Simulation summary

hybrid DFT (HSE06) run on MgBe2Te3 [Cc] finished: calculated least direct gap = 3.10 eV, calculated band gap with spin-orbit coupling = 2.47 eV
hybrid DFT (HSE06) run on Ba3 Ca1 O9 Ti1 W1 [P63mc, No. 186] finished: calculated least direct gap = 4.52 eV, density = 6.13 g/cm³, energy above competing phases = 13 meV/atom
hybrid DFT (HSE06) run on Cu1 Ga1 Mg2 Te4 [I-42m, No. 121] finished: calculated least direct gap = 1.94 eV
hybrid DFT (HSE06) run on Lu1 N3 Zn3 [P63/mmc, No. 194] finished: calculated least direct gap = 1.68 eV
hybrid DFT (HSE06) run on chalcopyrite silver gallium disulfide finished: calculated least direct gap = 2.23 eV, density = 4.61 g/cm³, energy above competing phases = -91 meV/atom; vs experimental value: band gap 2.69 eV (chalcopyrite, 300 K, direct), density 4.72 g/cm³ (chalcopyrite, X-ray)
hybrid DFT (HSE06) run on anti-Ruddlesden-Popper Sr4P2O [I4/mmm, No. 139] finished: calculated least direct gap = 1.98 eV
hybrid DFT (HSE06) run on Ag2 Ga1 In1 Se2 Te2 [C2, No. 5] finished: calculated least direct gap = 1.14 eV
hybrid DFT (HSE06) run on Li2ZrN2 (lithium zirconium nitride) [P-3m1, No. 164] finished: calculated least direct gap = 3.54 eV
hybrid DFT (HSE06) run on In1 Se3 [P1, No. 1] finished: calculated least direct gap = 1.55 eV
hybrid DFT (HSE06) run on Li3 Pr1 S3 [R-3, No. 148] (remark: 4f levels left out) finished: calculated least direct gap = 3.94 eV, calculated band gap with spin-orbit coupling = 3.66 eV
hybrid DFT (HSE06) run on Cd5Se4S [P3m1] finished: calculated least direct gap = 1.54 eV
hybrid DFT (HSE06) run on Ca2 O8 Sn3 [P63mc, No. 186] finished: calculated least direct gap = 3.95 eV
hybrid DFT (HSE06) run on Cu1 Ga1 Se4 Sn1 [I-4, No. 82] finished: calculated least direct gap = 1.42 eV
hybrid DFT (HSE06) run on In1 Sb2 Se3 [P-3m1, No. 164] finished: calculated least direct gap = 0.25 eV, calculated band gap with spin-orbit coupling = 0.09 eV
r2SCANh run on Al2 Cu2 S3 Se1 [C2, No. 5] finished: calculated least direct gap = 2.77 eV, calculated band gap with spin-orbit coupling = 2.77 eV, density = 3.87 g/cm³, energy above competing phases = 6 meV/atom
hybrid DFT (HSE06) run on arsenopyrite-type iridium dinitride finished: calculated least direct gap = 1.75 eV, calculated band gap with spin-orbit coupling = 1.10 eV
B3LYP run on Be1 Ge2 Mg1 P4 [I-4, No. 82] finished: calculated least direct gap = 2.56 eV, calculated band gap with spin-orbit coupling = 2.22 eV, density = 3.09 g/cm³, energy above competing phases = 45 meV/atom
HSEsol run on In1 Sb1 Te3 [R3m, No. 160] finished: calculated least direct gap = 0.86 eV, calculated band gap with spin-orbit coupling = 0.07 eV, density = 6.59 g/cm³, energy above competing phases = 29 meV/atom
hybrid DFT (HSE06) run on cubic scandium sesquioxide [Ia-3, No. 206] finished: calculated least direct gap = 5.72 eV, density = 3.86 g/cm³, energy above competing phases = -975 meV/atom; vs experimental value: band gap 6.0 eV (approximate), density 3.86 g/cm³ (cubic, 293 K)
hybrid DFT (HSE06) run on Be1 Cu2 Ge1 Te4 [I-4, No. 82] finished: calculated least direct gap = 1.11 eV, density = 5.80 g/cm³, energy above competing phases = -8 meV/atom
hybrid DFT (HSE06) run on Ba2 Er1 O6 Sb1 [Fm-3m, No. 225] (remark: 4f levels left out) finished: calculated least direct gap = 5.67 eV
hybrid DFT (HSE06) run on olivine-type Mg2SiS4 [Pnma, No. 62] finished: calculated least direct gap = 4.03 eV
hybrid DFT (HSE06) run on S2 Sc2 Te1 [Immm, No. 71] finished: calculated least direct gap = 2.13 eV
hybrid DFT (HSE06) run on K2 Se3 Te1 [P21/c, No. 14] finished: calculated least direct gap = 2.62 eV
hybrid DFT (HSE06) run on Mg1 Na2 O12 P2 S1 Zr1 [Cc, No. 9] finished: calculated least direct gap = 5.76 eV
hybrid DFT (HSE06) run on K1 P2 Sb1 Se6 [P21, No. 4] finished: calculated least direct gap = 2.62 eV
hybrid DFT (HSE06) run on Be2 P4 Si1 Sn1 [I-4, No. 82] finished: calculated least direct gap = 1.91 eV
hybrid DFT (HSE06) run on Al1 In1 O3 [Pnma, No. 62] finished: calculated least direct gap = 4.13 eV, calculated band gap with spin-orbit coupling = 4.13 eV
hybrid DFT (HSE06) run on Dy4 Mg1 S7 [Cm, No. 8] (remark: 4f levels left out) finished: calculated least direct gap = 2.20 eV
hybrid DFT (HSE06) run on chalcopyrite MgSnAs2 finished: calculated least direct gap = 1.25 eV
hybrid DFT (HSE06) run on Al1 O4 Pt1 [I41md, No. 109] finished: calculated least direct gap = 0.44 eV
hybrid DFT (HSE06) run on BaGa2GeS6 (BGGS) [P1, No. 1] finished: calculated least direct gap = 3.93 eV, calculated band gap with spin-orbit coupling = 3.89 eV, density = 3.76 g/cm³, energy above competing phases = 9 meV/atom; vs experimental value: BaGa2GeS6 (trigonal, R3): band gap 3.26 eV, density 3.89 g/cm³ (calculated from lattice parameters, X-ray)